* ordered Hf₀.₅Zr₀.₅O₂ in Pc, #7, Y at the Zr position neighboring Y at the Zr position, polar orthorhombic phase, Hf and Zr in alternate (001) planes, charge -1, spin 1/2, about C1 symmetry, nucleus: Zr with 7 O at 1.98 to 2.27 Å, 3.09 Å from the atom with the most spin: r2SCAN on HSE06 geometries (remark: this charge is never the stable one; the isotropic part lacks core polarization; in a test radical the isotropic part was over 25% off the all-electron value) axial ⁹¹Zr hyperfine coupling b (A∥ = a + 2b) -0.34 MHz
* monoclinic zirconia, Zn at the Zr position, charge -1, spin 1/2, about C1 symmetry, nucleus: Zr with 7 O at 2.08 to 2.20 Å, 2.08 Å from the atom with the most spin: DD-PBE0 on HSE06 geometries (remark: this charge is never the stable one; the isotropic part lacks core polarization) axial ⁹¹Zr hyperfine coupling b (A∥ = a + 2b) -0.42 MHz